DFT (PBE) run on In8NAs4Sb3 [P3m1] finished: DOS within ~0.4 eV of EF = 0.104 states/eV per atom